DFT results

According to DFT (r2SCAN), cubic Zn4PdMg (#216) has an absorption of a small sphere in water (400 to 700 nm) of 9.6 μm²/μm³ and an absorption of a small sphere in water (700 to 1350 nm) of 3.3 μm²/μm³.
At the r2SCAN+U level, InCrVF6 (P312) shows a gap slope with pressure of -8.6 meV/GPa, a calculated gap slope with log volume of 0.32 eV, a calculated least direct gap slope with log volume of -0.19 eV, a log moment slope with log volume of 0.01 and a hydrostatic bulk modulus of 36.9 GPa.
At the DFT (r2SCAN) level, orthorhombic Zn5AuZr6 (#71) shows a unscreened plasma energy of free electrons of 2.33 eV, a least unscreened plasma energy over polarisations of 2.11 eV, a lowest plasmon of 14.69 eV, a sunlight absorbed by an opaque piece of 45 %, a daylight through a 10 nm film of 21 % and a width of hyperbolic range of 0.00 eV.
According to DFT (r2SCAN), monoclinic HfY2LaN4 (#10) has a reflectance (450 nm) of 21 %, a reflectance (550 nm) of 17 %, a reflectance (633 nm) of 9 % and a reflectance (650 nm) of 7 %.
At the DFT (r2SCAN) level, rhombohedral HfLa2SrO6 (#146) shows a volume of 15.9 Å³/atom.
At the r2SCAN+U level, monoclinic TiAsO4 (#8) shows a distance to the next valence band of 0.01 eV.
At the r2SCAN+rVV10 level, cubic BiAu2La (#225) shows a nearest neighbours (Au–Bi) of 3.16 Å and a nearest neighbours (La–Au) of 3.16 Å.
At the DFT (r2SCAN) level, monoclinic Al4Zn3Ag (#12) shows a states at the Fermi level of 0.33 per eV per atom.
At the r2SCAN+rVV10 level, orthorhombic WRb2Se4 (#62) shows a bulk over shear modulus of 1.81, a longitudinal sound speed of 2.51 km/s, a transverse sound speed of 1.42 km/s, a mean sound speed of 1.58 km/s, a Debye temperature of 146 K and a minimum lattice thermal conductivity of 0.29 W/(m K).
At the DFT (r2SCAN) level, monoclinic ZrCu2Te2Se (#12) shows a gap slope with pressure of -52.8 meV/GPa, a calculated gap slope with log volume of 2.34 eV, a calculated least direct gap slope with log volume of 1.76 eV and a hydrostatic bulk modulus of 44.2 GPa.
According to r2SCAN+rVV10, rhombohedral Pu3BiRb4Se8 (#166) has a mean electron mass of 18.00 m_e.
According to hybrid DFT (HSE06), rhombohedral CaSrTl2Br6 (#146) has a calculated least direct gap of 5.03 eV, a calculated band gap with spin-orbit coupling of 4.62 eV and a calculated least direct gap with spin-orbit coupling of 4.69 eV.
According to hybrid DFT (HSE06), Ag2MnV2Se6 (C2/m) has a calculated band gap of 0.00 eV.
According to DFT (r2SCAN), rhombohedral InSc3Na4S8 (#166) has an electron mass (in the ab plane) of 0.28 m_e and an electron mass (along c) of 2.1 m_e.
According to DFT (r2SCAN), orthorhombic Al4MnY (#51) has an energy of formation of -0.36 eV/atom.
According to r2SCAN+rVV10, trigonal SnMg2K3Cl9 (#164) has a nearest neighbours (Mg–Cl) of 2.45 Å, a nearest neighbours (Sn–Cl) of 2.75 Å and a nearest neighbours (K–Cl) of 3.39 Å.
According to hybrid DFT (HSE06), Sr2PI (R-3m) has a calculated band gap of 2.26 eV.
According to r2SCAN+rVV10, orthorhombic Bi5SnCa2 (#65) has an interband ε2 (3 eV) of 8.3 and an interband ε2 (5 eV) of 5.3.
According to DFT (r2SCAN), orthorhombic Cs2P2Se6 (#71) has a r2SCAN gap without the coupling of 1.21 eV.
According to DFT (r2SCAN), trigonal Cr2MgRaO8 (#164) has a distance to the next valence band of 0.18 eV.
At the DFT (r2SCAN) level, orthorhombic Al16Pt9La2 (#71) shows an electrons per atom (filled shells, La 5d) of 2.2, a band centre from the Fermi level (filled shells, La 5d) of -2.62 eV, an electrons per atom (filled shells, La 4f) of 0.2, a band centre from the Fermi level (filled shells, La 4f) of -1.91 eV, an electrons per atom (filled shells, Pt 5d) of 9.0 and a band centre from the Fermi level (filled shells, Pt 5d) of -4.38 eV.
According to DFT (r2SCAN), monoclinic GaIr2Ca2 (#15) has an interband ε2 (3 eV) of 12 and an interband ε2 (5 eV) of 5.7.
According to DFT (r2SCAN), orthorhombic Zn2Cu (#63) has a field gradient Vzz (Cu) of 0.46 ×10²¹ V/m², a field gradient's asymmetry (Cu) of 0.79, a quadrupole coupling size (Cu) of 2.45 MHz, a highest NQR line (Cu) of 1.35 MHz, a field gradient Vzz (Zn) of -0.49 ×10²¹ V/m² and a field gradient's asymmetry (Zn) of 0.70.
At the r2SCAN+U shifted to the HSE06 gap level, tetragonal URaRbO4 (#107) shows a refractive index at 589 nm (across c) of 1.91 and a refractive index at 589 nm (along c) of 1.98.